amorphous indium-gallium oxide (3:1 In:Ga), O atom (bonded to 2 In and 2 Ga at 1.94 to 2.37 Å), defect-free, melt-quenched sample 8
functional: r²SCAN with semicore states
remark: such values missed their lab check; a learned potential made the glass
¹⁷O quadrupolar coupling constant C_Q: -3.34 MHz

amorphous indium-gallium oxide (2:1 In:Ga), O atom (neighbours Ga at 1.86 Å (which has 4 O), In at 2.12 Å (6 O), In at 2.14 Å (5 O); 2.58 Å from the defect) at interstitial H (charge -1; as H on metal; nearest metals In at 1.8 Å, In at 1.8 Å, Ga at 3.0 Å, Ga at 3.1 Å and In at 3.3 Å)
functional: HSE06 on r²SCAN geometries
remark: such values missed their lab check; a learned potential made the glass; usually not the lowest form at this charge
¹⁷O quadrupolar coupling constant C_Q: 4.63 MHz
electric-field-gradient (EFG) asymmetry η: 0.17

a-InGaZnO (In:Ga:Zn = 2:1:3), O atom (bonded to 1 In, 1 Ga and 2 Zn at 1.85 to 2.32 Å), defect-free, melt-quenched sample 6
functional: LAK on r²SCAN geometries
remark: such values missed their lab check; a learned potential made the glass
¹⁷O quadrupolar coupling constant C_Q: 2.57 MHz

amorphous In-Ga-Zn oxide (In:Ga:Zn = 2:3:1), O atom (bonded to 1 In and 2 Ga; to 2 In and 2 Ga without the defect; 1.83 Å from the defect) at an O vacancy (charge +2; the missing O was bonded to 2 In and 2 Ga; nearest metals Ga at 2.2 Å, In at 2.4 Å, In at 2.5 Å, Ga at 3.0 Å and Ga at 3.3 Å)
functional: HSE06 on r²SCAN geometries
remark: such values missed their lab check; a learned potential made the glass
¹⁷O quadrupolar coupling constant C_Q: 5.57 MHz

amorphous indium-gallium oxide (1:1 In:Ga), O atom (bonded to 2 In and 1 Ga; 2.60 Å from the defect) at an O vacancy holding two H (charge 0; as two H on metals; the missing O was bonded to 3 In and 1 Ga; nearest metals In at 1.9 Å, In at 2.1 Å, Ga at 2.4 Å, In at 2.5 Å and In at 3.9 Å)
functional: LAK on r²SCAN geometries
remark: such values missed their lab check; a learned potential made the glass
¹⁷O quadrupolar coupling constant C_Q: 4.44 MHz

amorphous gallium-zinc oxide (5:1 Ga:Zn), O atom (bonded to 1 Ga and 2 Zn; to 2 Ga and 1 Zn without the defect; 3.64 Å from the defect) at interstitial H (charge +1; as a hydroxyl; nearest metals Ga at 2.4 Å, Zn at 2.5 Å, Ga at 3.0 Å, Ga at 3.1 Å and Ga at 3.2 Å)
functional: HSE06 on r²SCAN geometries
remark: such values missed their lab check; a learned potential made the glass
¹⁷O quadrupolar coupling constant C_Q: 4.77 MHz

amorphous indium-zinc oxide (1:1 In:Zn), O atom (bonded to 4 Zn at 1.91 to 2.09 Å), defect-free, melt-quenched sample 7
functional: LAK on r²SCAN geometries
remark: such values missed their lab check; a learned potential made the glass; the sign means little, as η is near 1
¹⁷O quadrupolar coupling constant C_Q: -2.03 MHz

a-InGaZnO (In:Ga:Zn = 3:2:1), O atom (bonded to 2 In and 1 Ga; 2.56 Å from the defect) at an O vacancy holding two H (charge 0; as two H on metals; the missing O was bonded to 2 In and 1 Ga; nearest metals Ga at 2.0 Å, In at 2.0 Å, In at 2.2 Å, Ga at 3.2 Å and Ga at 3.4 Å)
functional: LAK on r²SCAN geometries
remark: such values missed their lab check; a learned potential made the glass
¹⁷O quadrupolar coupling constant C_Q: 4.22 MHz

amorphous In-Ga-Zn oxide (In:Ga:Zn = 1:1:2), O atom (bonded to 1 In, 1 Ga and 1 Zn at 1.80 to 2.25 Å), defect-free, quenched sample 7
functional: LAK on r²SCAN geometries
remark: such values missed their lab check; a learned potential made the glass
¹⁷O quadrupolar coupling constant C_Q: 4.42 MHz

amorphous gallium-zinc oxide (1:1 Ga:Zn), O atom (bonded to 2 Ga and 1 Zn; 3.34 Å from the defect) at interstitial H (charge -1; as a hydroxyl; nearest metals Zn at 2.2 Å, Zn at 2.5 Å, Ga at 2.7 Å, Ga at 2.8 Å and Ga at 3.0 Å)
functional: DFT (r2SCAN)
remark: such values missed their lab check; a learned potential made the glass; metals trap two of the electrons; the sign means little, as η is near 1
¹⁷O quadrupolar coupling constant C_Q: -3.95 MHz
electric-field-gradient (EFG) asymmetry η: 0.93

amorphous Ga2O3, O atom (bonded to 3 Ga; 2.95 Å from the defect) at an O vacancy holding two H (charge +2; as one H on metal and a hydroxyl; the missing O was bonded to 3 Ga; nearest metals Ga at 1.8 Å, Ga at 1.8 Å, Ga at 2.3 Å, Ga at 2.9 Å and Ga at 3.3 Å)
functional: HSE06 on r²SCAN geometries
remark: such values missed their lab check; a learned potential made the glass
¹⁷O quadrupolar coupling constant C_Q: -4.23 MHz

amorphous indium-zinc oxide (2:1 In:Zn), O atom (bonded to 3 In and 1 Zn; 3.80 Å from the defect) at an O vacancy (charge 0; the missing O was bonded to 1 In and 3 Zn; nearest metals Zn at 1.9 Å, In at 2.2 Å, Zn at 2.3 Å, Zn at 2.3 Å and In at 3.3 Å)
functional: LAK on r²SCAN geometries
remark: such values missed their lab check; a learned potential made the glass; includes a lasting rearrangement of the glass
¹⁷O quadrupolar coupling constant C_Q: -2.00 MHz

amorphous In-Ga-Zn oxide (In:Ga:Zn = 2:1:1), O atom (bonded to 2 In, 1 Ga and 1 Zn; 2.86 Å from the defect) at interstitial H (charge +1; as a hydroxyl; nearest metals Zn at 2.5 Å, In at 2.6 Å, Zn at 2.7 Å, Ga at 2.9 Å and Zn at 2.9 Å)
functional: DFT (r2SCAN)
remark: such values missed their lab check; a learned potential made the glass; includes a lasting rearrangement of the glass
¹⁷O quadrupolar coupling constant C_Q: -1.42 MHz
electric-field-gradient (EFG) asymmetry η: 0.32

amorphous gallium-zinc oxide (1:5 Ga:Zn), O atom (bonded to 4 Zn; 2.75 Å from the defect) at interstitial H (charge -1; as a hydroxyl; nearest metals Zn at 2.3 Å, Zn at 2.4 Å, Zn at 2.6 Å, Ga at 2.6 Å and Zn at 2.6 Å)
functional: LAK on r²SCAN geometries
remark: such values missed their lab check; a learned potential made the glass; metals trap two of the electrons, and in HSE06 such forms are almost never as stable as charge +1; includes a lasting rearrangement of the glass
¹⁷O quadrupolar coupling constant C_Q: -1.54 MHz

amorphous In-Ga-Zn oxide (In:Ga:Zn = 5:1:6), O atom (bonded to 1 In and 3 Zn; 3.03 Å from the defect) at an O vacancy holding two H (charge 0; as two H on metals; the missing O was bonded to 4 Zn; nearest metals Zn at 1.9 Å, Zn at 1.9 Å, Zn at 1.9 Å, Zn at 2.2 Å and Ga at 3.5 Å)
functional: HSE06 on r²SCAN geometries
remark: such values missed their lab check; a learned potential made the glass
¹⁷O quadrupolar coupling constant C_Q: 1.75 MHz

amorphous gallium-zinc oxide (2:1 Ga:Zn), O atom (bonded to 2 Ga and 1 Zn at 1.79 to 2.01 Å), defect-free, melt-quenched sample 7
functional: r²SCAN with semicore states
remark: such values missed their lab check; a learned potential made the glass
¹⁷O quadrupolar coupling constant C_Q: -4.43 MHz

a-InGaZnO (In:Ga:Zn = 3:1:1), O atom (neighbours Zn at 1.99 Å (which has 4 O), In at 2.15 Å (5 O), In at 2.15 Å (5 O), In at 2.17 Å (6 O); 2.56 Å from the defect) at an O vacancy (charge 0; the missing O was bonded to 4 In; nearest metals In at 1.8 Å, In at 2.1 Å, In at 2.4 Å, In at 2.6 Å and In at 3.8 Å)
functional: DFT (r2SCAN)
remark: such values missed their lab check; a learned potential made the glass
¹⁷O quadrupolar coupling constant C_Q: 2.66 MHz
electric-field-gradient (EFG) asymmetry η: 0.37

a-InGaZnO (In:Ga:Zn = 2:1:2), O atom (bonded to 1 In and 3 Zn at 1.95 to 2.10 Å), defect-free, melt-quenched sample 5
functional: r²SCAN with semicore states
remark: such values missed their lab check; a learned potential made the glass
¹⁷O quadrupolar coupling constant C_Q: 2.03 MHz

a-InGaZnO (In:Ga:Zn = 1:2:1), O atom (of a hydroxyl; neighbours Ga at 1.90 Å (which has 4 O), Ga at 1.95 Å (5 O); H at 0.967 Å; 0.97 Å from the defect) at interstitial H (charge +1; as a hydroxyl; nearest metals Ga at 2.4 Å, Ga at 2.5 Å, Zn at 2.9 Å, In at 3.1 Å and Ga at 3.2 Å)
functional: LAK on r²SCAN geometries
remark: such values missed their lab check; a learned potential made the glass; the sign means little, as η is near 1
¹⁷O quadrupolar coupling constant C_Q: -7.20 MHz
electric-field-gradient (EFG) asymmetry η: 0.96

amorphous Ga-Zn oxide (Ga:Zn = 1:2), O atom (bonded to 1 Ga and 2 Zn; 2.56 Å from the defect) at interstitial H (charge -1; as a hydroxyl; nearest metals Ga at 2.3 Å, Ga at 2.5 Å, Ga at 2.5 Å, Zn at 3.0 Å and Zn at 3.5 Å)
functional: HSE06 on r²SCAN geometries
remark: such values missed their lab check; a learned potential made the glass; metals trap two of the electrons, and in HSE06 such forms are almost never as stable as charge +1
¹⁷O quadrupolar coupling constant C_Q: 4.78 MHz

amorphous indium-zinc oxide (5:1 In:Zn), O atom (bonded to 4 In at 2.14 to 2.27 Å), defect-free, melt-quenched sample 3
functional: r²SCAN with semicore states
remark: such values missed their lab check; a learned potential made the glass
¹⁷O quadrupolar coupling constant C_Q: 1.71 MHz

amorphous In-Ga-Zn oxide (In:Ga:Zn = 1:4:1), O atom (bonded to 1 In and 2 Ga; 3.02 Å from the defect) at an O vacancy (charge 0; the missing O was bonded to 1 In, 1 Ga and 1 Zn; nearest metals Ga at 1.5 Å, In at 1.8 Å, Zn at 2.5 Å, Ga at 3.3 Å and Ga at 3.5 Å)
functional: LAK on r²SCAN geometries
remark: such values missed their lab check; a learned potential made the glass
¹⁷O quadrupolar coupling constant C_Q: 6.41 MHz

amorphous indium-zinc oxide (1:5 In:Zn), O atom (bonded to 2 In and 1 Zn at 1.92 to 2.14 Å), defect-free, melt-quenched sample 6
functional: LAK on r²SCAN geometries
remark: such values missed their lab check; a learned potential made the glass; the sign means little, as η is near 1
¹⁷O quadrupolar coupling constant C_Q: 3.20 MHz

amorphous In-Ga-Zn oxide (In:Ga:Zn = 1:3:2), O atom (neighbours Ga at 1.91 Å (which has 4 O), Ga at 2.02 Å (5 O), Zn at 2.24 Å (4 O), In at 2.26 Å (6 O); 2.18 Å from the defect) at an O vacancy holding one H (charge +1; as H on metal; the missing O was bonded to 2 Ga and 2 Zn; nearest metals Zn at 1.7 Å, Ga at 1.9 Å, Ga at 2.3 Å, Zn at 2.4 Å and Ga at 3.4 Å)
functional: HSE06 on r²SCAN geometries
remark: such values missed their lab check; a learned potential made the glass
¹⁷O quadrupolar coupling constant C_Q: 5.09 MHz
electric-field-gradient (EFG) asymmetry η: 0.62